Relaxed structures from a DFT study of interstitial H near the interface of Al2O3 on In-terminated InP(001)

They can include metastable forms and reference structures, such as a clean host or a free molecule. Learned potentials proposed many of the starting structures, and made any amorphous part.

A periodic cell (Al58H3In56O98P48, charge +1), relaxed in r2SCAN:
263
Lattice="11.8136 0 0 0 11.8136 0 0.3338 0.4991 31.6408" pbc="T T T"
In 0.574 0.14 0.116
In 8.969 3.067 0.12
O 7.975 10.828 0.114
In 11.527 6.292 0.155
In 2.765 3.41 0.253
In 6.156 11.785 0.565
In 3.004 9.066 0.985
In 8.997 9.236 0.971
P 4.564 4.832 1.532
P 7.453 1.796 1.721
P 10.287 4.652 1.677
P 1.593 1.759 1.822
P 1.392 7.411 1.819
P 7.345 7.519 1.779
P 10.707 10.805 1.883
P 4.567 10.612 2.094
In 5.92 3.316 3.13
In 9.016 0.331 3.226
In 11.834 3.219 3.182
In 3.087 6.093 3.232
In 8.871 6.097 3.254
In 0.105 9.113 3.32
In 2.998 0.354 3.404
In 6.006 8.983 3.42
P 4.576 1.808 4.732
P 1.566 4.632 4.681
P 7.404 4.654 4.741
P 10.394 7.591 4.7
P 7.541 10.587 4.687
P 10.406 1.797 4.762
P 4.441 7.583 4.811
P 1.584 10.574 4.802
In 6.03 0.245 6.169
In 11.869 0.258 6.206
In 3.026 3.198 6.216
In 8.904 3.218 6.236
In 0.097 6.134 6.167
In 5.968 6.125 6.249
In 8.961 9.094 6.201
In 3.031 9.114 6.29
P 1.553 1.715 7.682
P 7.461 1.709 7.701
P 4.487 4.658 7.71
P 10.42 4.686 7.673
P 1.533 7.611 7.695
P 7.459 7.636 7.675
P 4.543 10.607 7.685
P 10.413 10.576 7.682
In 8.944 6.163 9.148
In 3.03 0.242 9.161
In 8.939 0.227 9.168
In 5.974 3.184 9.171
In 11.88 3.19 9.153
In 3.015 6.14 9.168
In 5.986 9.104 9.165
In 11.87 9.093 9.164
P 4.493 1.719 10.645
P 10.42 1.702 10.639
P 1.521 4.684 10.635
P 7.464 4.683 10.618
P 4.513 7.6 10.629
P 1.527 10.581 10.624
P 7.463 10.565 10.644
P 10.411 7.613 10.653
In 11.871 0.218 12.148
In 6.001 0.257 12.099
In 2.998 3.206 12.086
In 8.947 3.209 12.081
In 6.001 6.142 12.129
In 11.872 6.134 12.15
In 2.98 9.055 12.051
In 8.92 9.073 12.118
P 4.48 10.53 13.461
P 1.511 1.771 13.58
P 7.476 1.761 13.559
P 10.406 4.636 13.626
P 4.494 4.653 13.571
P 1.528 7.634 13.617
P 7.503 7.578 13.639
P 10.36 10.545 13.614
In 3.043 12.045 14.884
In 3.01 6.111 15.033
In 5.989 9.153 14.959
In 8.92 0.285 15.058
In 5.949 3.167 15.053
In 11.771 9.015 15.11
In 11.843 3.175 15.161
In 8.957 6.063 15.159
P 4.637 1.461 16.429
P 4.609 7.571 16.438
P 1.427 10.719 16.351
P 7.285 10.748 16.459
P 7.433 4.558 16.625
P 1.563 4.69 16.571
P 10.408 1.631 16.651
P 10.491 7.434 16.734
In 2.965 9.097 17.45
In 8.808 9.093 17.538
In 3.027 2.916 17.618
In 6.318 6.407 17.945
In 8.834 2.971 18.145
In 0.334 0.394 18.151
In 6.026 0.322 18.422
In 0.462 6.139 18.433
O 1.472 7.931 18.356
O 7.286 8.079 18.602
O 1.482 2.011 18.755
O 7.757 1.379 19.122
O 4.407 3.287 19.133
H 9.575 4.009 19.315
O 2.624 10.134 19.308
O 8.587 10.208 19.366
O 4.291 0.645 19.731
O 3.306 5.939 19.656
Al 1.268 8.973 19.739
O 5.584 10.203 19.805
O 0.624 4.57 19.893
Al 7.094 9.266 19.912
Al 4.548 4.792 19.979
O 6.023 5.792 19.951
O 11.365 9.305 19.989
O 11.534 11.744 20.088
Al 1.063 2.897 20.204
Al 10.068 10.626 20.307
Al 3.934 10.813 20.309
O 11.689 6.926 20.641
Al 4.303 2.207 20.693
Al 7.943 1.386 20.918
O 11.38 2.429 21.029
O 6.208 2.145 21.105
Al 3.013 6.762 21.127
O 2.221 8.296 21.089
O 2.534 2.906 21.187
O 9.506 0.43 21.311
Al 0.376 5.462 21.386
O 7.099 8.2 21.388
Al 6.142 6.67 21.52
Al 10.915 8.313 21.503
O 4.699 3.974 21.57
O 9.52 9.557 21.637
O 8.476 3.017 21.711
Al 11.361 0.741 21.761
O 3.152 10.615 21.993
Al 10.204 3.214 22.138
Al 6.644 3.634 22.13
O 2.047 5.6 22.137
O 4.473 6.834 22.117
O 7.265 11.909 22.083
O 4.195 1.174 22.293
O 10.856 4.851 22.397
O 1.208 0.876 22.577
Al 3.006 4.012 22.563
O 6.861 5.399 22.551
O 9.79 7.36 22.62
Al 2.12 9.218 22.615
Al 5.893 1.068 22.66
Al 8.404 8.54 22.672
O 0.293 9.023 22.68
Al 8.928 11.454 22.958
Al 2.831 12.098 23.016
O 10.815 11.438 23.195
O 10.886 2.29 23.489
O 6.421 2.59 23.578
Al 10.165 5.986 23.631
O 1.553 3.664 23.75
O 2.856 8.056 23.767
Al 0.915 2.014 23.943
O 4.082 4.652 23.875
Al 3.757 6.484 23.936
O 8.455 9.96 23.856
O 7.562 7.676 24.043
Al 11.733 10.196 23.98
O 8.742 1.005 24.165
O 1.74 10.278 24.237
Al 7.132 5.985 24.251
O 5.988 12.134 24.422
O 8.86 5.173 24.469
H 6.182 11.178 24.464
O 2.833 1.08 24.605
O 11.644 6.34 24.57
Al 7.228 1.602 24.792
Al 1.1 5.068 24.825
O 5.285 6.802 24.765
Al 10.202 1.587 25.119
Al 2.366 8.919 25.23
O 2.535 5.925 25.338
Al 8.143 8.923 25.284
O 12.01 1.381 25.416
Al 4.987 4.381 25.353
O 6.704 4.689 25.396
O 10.926 9.556 25.415
O 6.289 9.584 25.558
O 9.405 7.596 25.779
Al 8.416 4.063 25.894
Al 11.322 7.744 25.858
Al 5.376 8.107 25.931
O 10.111 3.258 26.019
Al 3.743 1.236 26.113
O 7.726 2.4 26.232
O 4.625 2.839 26.177
O 3.712 8.687 26.34
O 0.967 4.255 26.413
O 1.203 8.302 26.377
O 9.666 0.435 26.526
O 4.455 5.279 26.931
O 8.456 9.724 26.909
Al 10.221 10.511 26.895
Al 6.147 10.732 26.909
O 4.693 11.763 26.936
Al 0.761 0.942 26.987
Al 2.557 5.07 27.077
Al 11.369 3.557 27.243
O 11.079 6.498 27.175
Al 9.322 6.583 27.212
O 6.539 7.42 27.157
O 12.037 11.149 27.229
O 2.411 1.361 27.33
O 8.569 5.026 27.416
Al 8.424 1.31 27.657
Al 2.564 8.062 27.736
O 6.981 12.068 27.718
Al 4.756 3.67 27.893
O 11.545 1.964 28.041
O 1.902 6.403 28.075
Al 5.52 6.331 28.195
O 2.998 3.786 28.304
Al 7.655 8.708 28.276
O 10.758 9.447 28.422
O 6.022 9.648 28.369
O 4.127 7.504 28.54
Al 12.067 6.12 28.551
Al 5.36 0.526 28.743
O 6.091 4.677 28.651
O 8.874 7.42 28.65
O 4.855 2.184 28.765
O 8.451 2.707 28.782
O 11.637 4.422 28.815
O 2.014 9.529 28.838
Al 0.404 10.344 28.759
Al 7.82 4.293 28.918
Al 3.004 1.972 28.96
O 9.265 12.171 29.114
O 3.654 12.031 29.434
Al 10.753 1.193 29.461
Al 5.139 8.58 29.489
Al 10.006 8.389 29.678
O 8.373 9.528 29.717
O 11.491 7.143 29.784
O 6.239 7.237 29.81
O 11.875 11.684 29.909
Al 3.002 10.544 29.978
Al 8.061 11.229 30.005
O 1.698 2.19 30.159
Al 0.54 3.53 30.203
O 6.398 11.941 30.158
O 8.104 4.893 30.601
O 4.222 9.439 30.648
O 10.906 2.499 30.728
H 4.221 3.201 30.784
O 1.257 4.806 31.184
O 10.352 8.446 31.417
O 2.126 10.807 31.463
In 6.818 6.321 31.601

A periodic cell (Al58H3In56O98P48, charge +1), relaxed in r2SCAN:
263
Lattice="11.8136 0 0 0 11.8136 0 0.3338 0.4991 31.6408" pbc="T T T"
In 0.487 0.147 0.075
O 7.928 10.866 0.081
In 8.998 3.084 0.217
In 2.751 3.316 0.236
In 11.52 6.295 0.169
In 6.076 0.014 0.405
In 8.924 9.241 0.946
In 2.929 9.071 0.961
P 4.512 4.757 1.548
P 7.395 1.77 1.694
P 10.295 4.678 1.724
P 7.29 7.484 1.729
P 1.53 1.72 1.818
P 1.354 7.414 1.842
P 10.645 10.792 1.877
P 4.543 10.622 2
In 5.886 3.273 3.147
In 8.955 0.314 3.217
In 11.82 3.203 3.206
In 3.061 6.08 3.225
In 8.821 6.113 3.255
In 0.045 9.116 3.326
In 2.971 0.324 3.369
In 5.964 8.985 3.358
P 4.529 1.774 4.735
P 1.543 4.629 4.692
P 7.369 4.646 4.736
P 10.35 7.589 4.712
P 7.488 10.569 4.677
P 10.358 1.784 4.755
P 4.415 7.589 4.784
P 1.553 10.566 4.792
In 5.992 0.228 6.173
In 11.838 0.256 6.198
In 3.001 3.188 6.222
In 8.873 3.215 6.236
In 5.936 6.13 6.237
In 11.877 6.13 6.17
In 8.918 9.096 6.205
In 2.999 9.105 6.281
P 1.519 1.711 7.686
P 7.427 1.703 7.699
P 4.461 4.661 7.709
P 10.388 4.682 7.678
P 1.503 7.608 7.696
P 7.423 7.632 7.68
P 4.506 10.595 7.691
P 10.38 10.576 7.682
In 3.001 0.241 9.166
In 8.911 0.231 9.173
In 5.948 3.187 9.173
In 11.852 3.19 9.161
In 2.988 6.14 9.172
In 8.916 6.165 9.154
In 5.956 9.102 9.176
In 11.842 9.095 9.165
P 4.467 1.722 10.649
P 10.393 1.705 10.65
P 1.494 4.687 10.645
P 7.439 4.684 10.627
P 4.484 7.601 10.642
P 1.5 10.582 10.633
P 10.384 7.617 10.661
P 7.435 10.57 10.653
In 5.977 0.266 12.113
In 2.976 3.211 12.096
In 8.925 3.217 12.095
In 5.979 6.147 12.139
In 2.959 9.064 12.067
In 8.897 9.081 12.128
In 11.849 0.224 12.158
In 11.848 6.142 12.162
P 4.456 10.543 13.482
P 1.491 1.775 13.594
P 7.457 1.77 13.577
P 10.385 4.643 13.645
P 4.474 4.656 13.582
P 1.506 7.643 13.632
P 10.337 10.555 13.629
P 7.48 7.587 13.652
In 3.02 0.242 14.914
In 2.997 6.122 15.043
In 5.975 9.17 14.978
In 8.908 0.301 15.081
In 5.933 3.181 15.073
In 11.757 9.035 15.126
In 11.827 3.18 15.177
In 8.93 6.071 15.176
P 1.399 10.741 16.386
P 4.623 1.477 16.457
P 4.589 7.587 16.454
P 7.27 10.767 16.48
P 1.561 4.689 16.583
P 10.4 1.643 16.683
P 7.408 4.574 16.655
P 10.47 7.448 16.745
In 2.941 9.109 17.469
In 8.801 9.12 17.561
In 3.029 2.93 17.665
In 6.296 6.434 17.973
In 0.325 0.422 18.21
In 8.823 2.987 18.173
In 0.438 6.149 18.413
O 1.46 7.932 18.379
In 6.006 0.349 18.453
O 7.267 8.111 18.613
O 1.508 2.018 18.818
O 7.738 1.401 19.153
O 4.391 3.326 19.195
H 9.575 4.056 19.311
O 2.61 10.135 19.328
O 8.578 10.234 19.391
O 4.264 0.679 19.771
O 3.367 6.04 19.752
Al 1.249 8.964 19.769
O 5.57 10.241 19.815
O 0.71 4.613 19.898
Al 7.081 9.303 19.918
Al 4.553 4.833 20.027
O 6.033 5.827 19.991
O 11.348 9.332 20.007
O 11.509 11.773 20.137
Al 1.096 2.928 20.256
Al 10.052 10.66 20.346
Al 3.912 10.839 20.324
O 11.692 6.967 20.669
Al 4.309 2.226 20.757
Al 7.917 1.401 20.955
O 11.365 2.47 20.989
O 6.194 2.166 21.14
O 2.21 8.333 21.139
Al 3.09 6.851 21.231
O 9.474 0.447 21.344
O 2.56 2.974 21.268
Al 0.465 5.518 21.375
O 7.104 8.247 21.394
Al 10.89 8.341 21.517
O 4.726 4.044 21.635
Al 6.157 6.723 21.553
O 8.486 3.049 21.703
O 9.509 9.573 21.67
Al 11.322 0.809 21.803
O 3.12 10.651 21.997
Al 10.223 3.264 22.116
Al 6.66 3.662 22.091
O 7.24 11.948 22.147
O 2.095 5.676 22.186
O 4.535 6.974 22.256
O 4.208 1.18 22.356
O 10.941 4.881 22.36
O 1.186 0.927 22.548
O 6.957 5.419 22.489
Al 3.062 4.125 22.63
Al 2.067 9.284 22.637
O 9.754 7.367 22.659
Al 8.378 8.574 22.695
O 0.249 9.067 22.701
Al 5.887 1.08 22.802
Al 8.87 11.492 23.019
Al 2.786 12.126 23.003
O 10.755 11.501 23.255
O 10.938 2.324 23.447
O 6.413 2.725 23.59
Al 10.299 5.999 23.593
O 1.624 3.739 23.818
O 2.754 8.173 23.849
O 4.155 4.874 23.94
O 8.411 9.944 23.898
Al 1.001 2.053 23.965
O 7.399 7.64 24.019
Al 11.672 10.242 23.988
O 8.748 1.127 24.143
Al 7.474 5.892 24.116
Al 3.703 6.665 24.133
O 1.675 10.431 24.211
O 9.034 5.08 24.387
O 2.74 1.229 24.547
O 6.085 0.462 24.569
O 11.703 6.368 24.585
H 5.751 7.676 24.582
Al 7.26 1.764 24.789
Al 1.154 5.114 24.906
Al 10.252 1.606 25.066
O 5.014 7.343 25.137
Al 5.095 4.394 25.335
O 6.791 4.858 25.348
Al 8.018 8.916 25.34
Al 2.297 9.134 25.276
O 12.031 1.407 25.412
O 10.91 9.556 25.417
O 2.551 6.012 25.457
O 9.343 7.535 25.706
O 6.273 9.602 25.674
Al 11.292 7.765 25.841
Al 8.544 4.098 25.907
O 10.19 3.28 25.985
Al 6.046 11.297 26.038
Al 3.633 1.365 26.06
O 4.649 2.866 26.111
O 7.755 2.524 26.249
O 1.155 8.329 26.345
O 9.68 0.444 26.455
O 1.018 4.306 26.485
O 3.513 9.159 26.502
Al 5.222 8.52 26.676
O 4.541 11.832 26.758
O 4.554 5.245 26.917
O 8.552 9.68 26.911
Al 10.209 10.507 26.898
Al 0.709 0.961 27.009
Al 2.631 5.13 27.162
Al 9.282 6.646 27.234
O 11.056 6.572 27.191
O 6.702 7.416 27.224
O 2.35 1.455 27.312
Al 11.395 3.581 27.255
O 12.014 11.16 27.258
O 8.677 5.017 27.43
O 6.901 12.1 27.404
Al 8.413 1.254 27.563
Al 2.45 8.17 27.694
Al 4.823 3.6 27.864
O 11.508 1.99 28.051
Al 5.67 6.224 28.111
O 1.92 6.473 28.143
O 4.242 7.565 28.154
Al 7.651 8.783 28.236
O 3.095 3.818 28.346
O 5.925 9.505 28.363
O 6.235 4.537 28.543
O 10.726 9.457 28.469
Al 5.332 12.171 28.517
Al 12.059 6.152 28.552
O 4.864 2.067 28.661
O 8.7 2.633 28.74
O 8.849 7.428 28.699
O 11.648 4.447 28.822
Al 0.318 10.405 28.828
Al 3.034 1.935 28.949
Al 7.952 4.197 28.902
O 1.888 9.513 28.889
O 9.188 12.069 28.998
O 3.639 11.935 29.317
Al 10.557 1.298 29.42
Al 5.085 8.443 29.49
Al 9.988 8.375 29.705
O 11.454 7.119 29.815
O 8.311 9.488 29.76
O 5.965 6.963 29.86
Al 2.968 10.493 29.942
O 11.719 11.77 29.919
Al 8.036 11.183 29.985
O 6.389 11.893 29.985
O 1.719 2.192 30.141
Al 0.538 3.521 30.196
O 8.117 4.799 30.598
O 4.091 9.279 30.609
O 10.88 2.527 30.744
H 4.269 3.022 30.862
O 1.268 4.773 31.199
O 10.352 8.468 31.439
O 2.097 10.843 31.415
In 6.761 6.18 31.612

A periodic cell (Al58H3In56O98P48, charge +1), relaxed in r2SCAN:
263
Lattice="11.8136 0 0 0 11.8136 0 0.3338 0.4991 31.6408" pbc="T T T"
In 0.519 0.108 0.099
O 7.911 10.835 0.094
In 8.987 3.061 0.151
In 11.433 6.41 0.213
In 2.806 3.321 0.253
In 6.083 0.034 0.432
In 2.97 9.084 1.002
In 8.93 9.262 0.987
P 4.54 4.795 1.541
P 7.418 1.785 1.697
P 10.291 4.668 1.685
P 1.556 1.724 1.826
P 1.36 7.434 1.849
P 7.318 7.506 1.786
P 10.665 10.802 1.893
P 4.561 10.652 2.043
In 5.904 3.296 3.136
In 8.972 0.338 3.223
In 11.837 3.219 3.182
In 3.065 6.082 3.223
In 8.849 6.098 3.267
In 0.07 9.128 3.345
In 2.981 0.346 3.397
In 5.978 9.01 3.39
P 4.551 1.801 4.738
P 1.55 4.636 4.689
P 7.381 4.65 4.743
P 10.367 7.594 4.715
P 7.512 10.591 4.689
P 10.379 1.807 4.75
P 4.418 7.597 4.785
P 1.566 10.581 4.81
In 6.007 0.247 6.175
In 11.846 0.273 6.198
In 3.012 3.202 6.219
In 8.886 3.222 6.238
In 0.078 6.139 6.172
In 5.945 6.141 6.233
In 8.934 9.102 6.206
In 3.012 9.112 6.287
P 1.532 1.724 7.682
P 7.442 1.714 7.702
P 4.472 4.672 7.705
P 10.4 4.691 7.677
P 1.516 7.616 7.698
P 7.434 7.641 7.675
P 4.52 10.608 7.687
P 10.393 10.588 7.678
In 8.926 6.172 9.147
In 3.01 0.25 9.158
In 8.924 0.238 9.169
In 5.959 3.198 9.167
In 11.864 3.199 9.156
In 3.001 6.148 9.169
In 5.967 9.111 9.168
In 11.853 9.106 9.158
P 4.476 1.731 10.639
P 10.404 1.712 10.643
P 1.507 4.694 10.637
P 7.448 4.693 10.619
P 4.497 7.608 10.634
P 10.396 7.626 10.649
P 1.509 10.592 10.626
P 7.448 10.575 10.644
In 11.858 0.232 12.15
In 5.986 0.272 12.094
In 2.987 3.218 12.086
In 8.934 3.223 12.083
In 5.989 6.153 12.131
In 11.86 6.151 12.147
In 2.965 9.068 12.051
In 8.909 9.086 12.115
P 4.466 10.547 13.458
P 1.5 1.786 13.582
P 7.46 1.774 13.559
P 4.483 4.664 13.574
P 10.394 4.656 13.623
P 1.518 7.647 13.62
P 7.494 7.592 13.638
P 10.349 10.556 13.616
In 3.033 0.247 14.886
In 3.003 6.125 15.036
In 5.977 9.168 14.95
In 8.906 0.297 15.053
In 5.939 3.181 15.057
In 11.766 9.032 15.112
In 11.838 3.202 15.155
In 8.949 6.08 15.161
P 4.629 1.474 16.434
P 4.609 7.588 16.441
P 1.425 10.733 16.356
P 7.269 10.759 16.457
P 10.389 1.661 16.633
P 7.422 4.579 16.627
P 1.558 4.708 16.578
P 10.483 7.454 16.737
In 2.971 9.117 17.456
In 8.792 9.107 17.538
In 3.03 2.937 17.628
In 6.32 6.43 17.953
In 0.312 0.435 18.118
In 8.826 2.995 18.145
In 6.026 0.339 18.423
In 0.455 6.169 18.435
O 1.48 7.956 18.369
O 7.302 8.082 18.642
O 1.492 2.017 18.758
O 7.73 1.421 19.123
O 4.419 3.317 19.136
H 9.59 4.036 19.298
O 2.656 10.148 19.322
O 8.573 10.242 19.351
O 3.321 5.993 19.66
Al 1.286 9.009 19.747
O 4.316 0.664 19.767
O 5.598 10.212 19.832
O 0.656 4.585 19.885
Al 7.108 9.284 19.936
Al 4.546 4.827 19.973
O 6.03 5.817 19.966
O 11.394 9.338 20.01
O 11.491 11.772 20.036
Al 1.091 2.91 20.209
Al 10.052 10.635 20.301
Al 3.957 10.828 20.332
O 11.674 6.933 20.634
Al 4.349 2.237 20.708
Al 7.909 1.444 20.923
O 11.388 2.447 21.008
O 6.211 2.222 21.126
Al 3.006 6.796 21.138
O 2.2 8.326 21.12
O 2.572 2.922 21.184
O 9.469 0.457 21.28
Al 0.389 5.474 21.372
O 7.078 8.227 21.439
Al 6.117 6.704 21.528
Al 10.926 8.324 21.504
O 4.708 4.048 21.577
O 9.503 9.499 21.576
Al 11.354 0.752 21.7
O 8.492 3.072 21.697
O 3.147 10.639 22.018
Al 10.223 3.229 22.128
Al 6.67 3.725 22.122
O 2.051 5.614 22.129
O 4.46 6.901 22.133
O 7.25 12.004 22.136
O 4.231 1.216 22.338
O 10.852 4.871 22.356
O 1.197 0.875 22.516
Al 3.049 4.051 22.556
O 6.88 5.502 22.592
Al 2.092 9.25 22.648
O 9.843 7.397 22.707
Al 8.405 8.563 22.671
O 0.271 9.05 22.706
Al 5.907 1.136 22.794
Al 8.899 11.576 22.97
Al 2.829 12.155 22.965
O 10.793 11.476 23.111
O 10.934 2.361 23.498
O 6.447 2.736 23.578
Al 10.207 5.958 23.636
O 1.631 3.627 23.73
O 2.825 8.091 23.806
O 8.409 10.034 23.802
Al 0.953 1.982 23.935
O 4.11 4.739 23.879
Al 3.784 6.555 23.96
Al 11.679 10.257 23.971
O 8.785 1.146 24.149
O 7.757 7.778 24.22
Al 7.157 6.103 24.308
O 1.67 10.295 24.295
O 2.726 1.17 24.543
O 8.874 5.217 24.484
O 6.101 0.493 24.575
O 11.733 6.149 24.577
H 6.567 9.634 24.602
Al 7.288 1.785 24.782
O 5.321 6.93 24.766
Al 1.225 4.943 24.852
Al 10.228 1.687 25.13
Al 8.909 8.954 25.207
Al 2.314 8.943 25.268
O 10.641 9.763 25.313
O 12.001 1.367 25.403
Al 5.001 4.46 25.374
O 6.716 4.796 25.436
O 2.563 5.932 25.392
O 5.971 9.708 25.372
O 9.746 7.472 25.824
Al 8.449 4.151 25.918
Al 11.534 7.319 25.948
O 10.163 3.349 26.03
Al 5.33 8.161 26.036
Al 3.602 1.377 26.066
O 4.56 2.916 26.141
Al 5.999 11.366 26.06
O 7.757 2.524 26.251
O 1.125 8.28 26.377
O 3.634 8.68 26.395
O 9.65 0.519 26.517
O 1.074 4.174 26.456
O 8.506 9.682 26.793
O 4.49 11.823 26.761
Al 10.196 10.605 26.927
Al 0.7 0.961 27.001
O 4.479 5.3 26.977
Al 2.609 5.048 27.153
O 6.495 7.474 27.2
O 12.02 11.147 27.222
O 2.333 1.435 27.325
Al 11.403 3.607 27.285
O 11.146 6.202 27.289
Al 9.406 6.549 27.307
O 6.891 12.103 27.412
O 8.572 5.041 27.472
Al 8.368 1.323 27.616
Al 2.58 8.046 27.806
Al 4.791 3.617 27.914
O 11.486 1.971 28.045
O 1.905 6.392 28.118
Al 7.587 8.837 28.153
Al 5.529 6.322 28.255
O 3.065 3.78 28.397
O 10.733 9.461 28.415
O 5.984 9.694 28.46
O 4.866 2.045 28.644
O 4.126 7.501 28.58
O 8.834 7.484 28.602
Al 5.341 12.126 28.556
O 6.104 4.632 28.673
Al 0.318 6.033 28.731
O 8.474 2.675 28.806
Al 0.373 10.343 28.766
Al 7.826 4.26 28.95
O 11.711 4.341 28.911
O 1.963 9.487 28.851
Al 3.043 1.895 28.957
O 9.202 12.12 29.034
O 3.646 11.918 29.334
Al 10.665 1.198 29.441
Al 5.168 8.577 29.53
Al 9.926 8.446 29.661
O 8.36 9.536 29.672
O 11.443 7.136 29.821
O 6.174 7.148 29.878
O 11.793 11.681 29.898
Al 2.99 10.479 29.975
Al 8.031 11.205 29.991
O 6.415 11.971 30.022
O 1.736 2.096 30.172
Al 0.588 3.435 30.272
O 8.117 4.869 30.625
O 4.178 9.377 30.694
O 10.907 2.439 30.768
H 4.3 2.963 30.902
O 1.32 4.726 31.208
O 10.304 8.507 31.402
O 2.093 10.795 31.439
In 6.797 6.272 31.635
